Computed values

boron nitride (space group P-6m2)
functional: rev-vdW-DF2
electron band mass: 0.83 m₀

NaCl-type calcium sulfide, -1.5% biaxial strain in the (001) plane
functional: LDA
theoretical lowest direct band-gap energy E_dir: 2.741 eV
experiment: unstrained CaS (NaCl structure, Fm-3m): smallest direct gap = 5.34 eV (2 K, at X)

Na3LiCl4 (space group Pm-3m)
functional: PBE0@PBE
theoretical energy band gap: 7.46 eV

rock-salt HfN (space group Fm-3m), +3% uniaxial strain along [001]
functional: r2SCAN
ρλ figure of merit for basal-plane transport: 6.529 10⁻¹⁶ Ω m²
(ρλ)_c: 7.043 10⁻¹⁶ Ω m²
elastic strain energy: 16.25 meV per atom
longitudinal stress in uniaxial tension (+) or compression (−): 14.35 GPa

A15 W3Si
functional: LDA
density of states within about 0.2 eV of the Fermi energy: 0.419 states/eV per atom

YLiGe (space group P63mc)
functional: r2SCAN
density of states within about 0.2 eV of the Fermi energy: 0.142 states/eV per atom

pyrite-type iron ditelluride (space group Pa-3)
functional: LDA
remark: doubtful
density of states within about 0.4 eV of the Fermi energy: 0.287 states/eV per atom

Ru2RhAg (space group P3m1)
functional: PBEsol
remark: without LO-TO splitting
ω_max(Γ): 262 1/cm